At the PBEsol level, Bi$_\text{Si}$ (site 1 of 3) in SnSi$_{2}$Ge$_{3}$ (space group P2) (1 of 8 replaced) (remark: doubtful) shows an energy of substitution of 0.9 eV. According to PBE+D3(BJ), Ti$_\text{Zr}$ in HfZrS$_{4}$ (space group P-3m1) (1 of 9 replaced) has a calculated maximum gap around the Fermi energy of 0.623 eV and a calculated energy of the lowest unoccupied state relative to the highest occupied state of 0.623 eV. At the r2SCAN level, a sheet of Hf$_{2}$ZrPtS$_{8}$ shows an ionization potential of 6.5 eV. According to PBEsol, the (11-20) facet of rhombohedral nickel monosulfide (d$_{slab}$ = 9.4 Å) has a surface formation energy of 0.8 J/m2. According to PBEsol, the (110) facet of Fe$_{2}$RhCo (space group P4/mmm) (d$_{slab}$ = 8.2 Å) has a magnetic moment of 2.1 μB/atom. According to PBE, a sheet of Sb$_{2}$SeTe$_{2}$ (biaxially strained in-plane by +1.2%) has an a-axis lattice constant of 4.283 Å and a thickness d from the bottommost to the topmost atom of 7.018 Å. According to PBEsol, C substituting for N (next to 1 Ge and 2 Si) in Ge3Si3N8 (space group P-6) (6.25% C) has an a-axis lattice constant of 7.876 Å, a c lattice constant of 3.015 Å, an average of the 3 shortest interatomic distances from the doping site of 1.847 Å and a volume change per atom of 1.318 %. According to PBEsol, the (110) surface of V2MnFe (space group P4/mmm) (8.0 Å film) (remark: doubtful) has a density of states within about 0.2 eV of the Fermi energy of 0.857 states/eV per atom. According to r2SCAN+D3(BJ), a sheet of NbOI$_{2}$ (niobium oxide diiodide) (space group C2) (1L) has a conduction band minimum below the vacuum level of 4.3 eV. According to PBE, MgInAl$_{2}$Si$_{2}$ (space group Pmn2$_{1}$) has a density of states within about 0.4 eV of the Fermi energy of 0.324 states/eV per atom. According to r2SCAN, the (11-20) surface of KCaCO3F (space group P-6m2) (5.2 Å film) has an ionization potential of 5.9 eV. At the MS2 level, GeScSbSe$_{2}$Te$_{2}$ (space group F222) shows a density of states within about 0.4 eV of the Fermi energy of 0.218 states/eV per atom.